Computed values

We ran r²SCAN on the point defect Cu(Rh) in A15 Cr₃Rh (Pm-3n, No. 223) (on 1 of 8 sublattice sites) and found that its lattice parameter a is 4.582 angstrom, its average distance from the impurity site to the 12 nearest atoms is 2.502 angstrom and its change in cell volume per atom is -0.772 %.

We ran HSE06 on the (100) surface of MgAgCu2 (I-4m2) (7.7 Å film) (remark: doubtful) and found that its density of states N(E) averaged over approximately EF ± 0.2 eV is 0.267 states/eV per atom.